Calculated properties

* orthorhombic NbMn₂N₃ (Cmc2₁): r2SCAN density 5.26 g/cm³, energy above competing phases 23 meV/atom, cohesive energy 5.36 eV/atom
* tetragonal RaTl₂Te₄ (P4/nbm): r2SCAN density 6.64 g/cm³, cohesive energy 2.80 eV/atom